Simulation summary

Al6AsN5 in P31m; rMS-RPBEl (remark: doubtful); hole effective mass (harmonic mean over directions) 1.676 m_e
monoclinic CsGeFBr2 in P2_1/m; PBEsol; hole effective mass (harmonic mean over directions) 1.015 m_e